First-principles data

* matlockite-type BaFCl, Se-for-Cl substitution (Se_Cl), 1-in-8 replacement: mBJ calculated widest gap near the Fermi level 3.330 eV, calculated gap between filled and empty levels 2.272 eV